DFT (r2SCAN) run on 4H-SiC (space group P63mc), Be on Si's site next to Mg on Si's site, on the hexagonal site of Si and the hexagonal site of Si, net spin 1 μB at charge -1 and 0 μB at charge -2, in a metastable form at charge -2 (remark: the spin is unsure; such values missed their lab check) finished: reorganisation energy λ for q = -1, starting at the q = -2 equilibrium geometry = 0.21 eV, Huang–Rhys factor on the q = -1 potential energy surface, starting from the q = -2 structure = 2.9, ħω_eff, charge state q = -1, along the -1/-2 configuration coordinate = 55 meV, reorganisation energy λ for q = -2, starting at the q = -1 equilibrium geometry = 0.29 eV, Huang–Rhys factor on the q = -2 potential energy surface, starting from the q = -1 structure = 3.8, ħω_eff, charge state q = -2, along the -1/-2 configuration coordinate = 65 meV
hybrid DFT (HSE06) run on β-Si3N4 (space group P63/m), C on Si's site next to C on Si's site, net spin 1 μB at charge -1 and 0 μB at charge -2, in a metastable form at charge -2 (remark: one charge is never the lowest (negative U); such values missed their lab check) finished: reorganisation energy λ for q = -1, starting at the q = -2 equilibrium geometry = 1.08 eV, Huang–Rhys factor on the q = -1 potential energy surface, starting from the q = -2 structure = 18, ħω_eff, charge state q = -1, along the -1/-2 configuration coordinate = 52 meV, reorganisation energy λ for q = -2, starting at the q = -1 equilibrium geometry = 0.73 eV, Huang–Rhys factor on the q = -2 potential energy surface, starting from the q = -1 structure = 12, ħω_eff, charge state q = -2, along the -1/-2 configuration coordinate = 51 meV
hybrid DFT (HSE06) run on ordered Hf0.5Zr0.5O2 (space group Pc), antimony atom occupying a hafnium lattice site (Sb_Hf), μ_tot(q = -2) = 1 μB, μ_tot(q = -3) = 0 μB, q = -3 in a metastable atomic configuration (remark: one charge is never the lowest (negative U); the same atoms are lower as another defect; from an extrapolated curve; such values missed their lab check) finished: reorganisation energy λ for q = -3, starting at the q = -2 equilibrium geometry = 1.42 eV, Huang–Rhys factor on the q = -3 potential energy surface, starting from the q = -2 structure = 56